{"compound": "BaRh2Sn", "space_group": "R-3m", "system": "+1.5% uniaxial strain along [0001]", "method": "PBEsol", "lowest optical phonon at the zone centre (negative if imaginary) [cm⁻¹]": 53.82}
{"compound": "L12 titanium trialuminide", "system": "shear strain of +1.5% between the [110] and [001] directions", "method": "HSEsol", "lowest optical phonon at the zone centre (negative if imaginary) [cm⁻¹]": 273.2}